Calculated properties

With r²SCAN, we obtain for a neutral vacancy on the gold sublattice in YAuO$_2$ in P6$_3$/mmc, hexagonal (under -1.5% of biaxial strain in the (0001) plane, 32-atom cell) a calculated largest E$_g$ near the Fermi energy of 3.294 eV and a calculated highest occupied to lowest unoccupied eigenvalue gap of 0.000 eV.
With GGA-PBEsol, we obtain for β-Sn an average DOS within approximately ±0.4 eV of the Fermi level of 0.457 states/eV per atom, a Drude ħω_p (rms average over x, y and z) of 9.205 eV, an ab-plane unscreened plasma frequency of 9.498 eV, an ω$_p$ ∥ c of 8.589 eV, a product of resistivity and electron mean free path, averaged over directions of 8.161 10⁻¹⁶ Ω m² and an in-plane ρ$_0$ × λ (⊥ c) of 7.718 10⁻¹⁶ Ω m².
With GGA-PBE, we obtain for the (11-20) surface of ordered Hf$_{0.5}$Zr$_{0.5}$NiSn in R3m, rhombohedral (4.3 Å film) an E$_{surf}$ of 1.66 J/m2.
Calculations on an isolated sheet of 3R-MoSe$_2$ (2 layers) with LDA (remark: doubtful) yield an IP of 5.32 eV.
With GGA-PBEsol, we obtain for a chlorine substitutional on carbon (next to 6 Zr) in ordered Zr$_{0.75}$Ti$_{0.25}$C in Pm-3m, cubic (1 in 16) a ΔE$_{sub}$ of 0.24 eV.
Calculations on Si$_2$GeN$_4$ in P2$_1$/m, monoclinic with PET-OMAD-S (machine-learned potential) yield a volume per atom of 11.1 Å3/atom.
Calculations on the (010) surface of brookite (TiO$_2$) (4.6 Å film) with LDA yield an IP of 8.39 eV. Experimentally, TiO2 (anatase, I41/amd) has an ionisation energy of 7.3 eV (valence band maximum relative to vacuum).
Calculations on the (101) surface of NiIn$_2$ in I4/mcm, tetragonal (8.4 Å film) with GGA-PBEsol (remark: doubtful) yield an average DOS within approximately ±0.2 eV of the Fermi level of 0.631 states/eV per atom.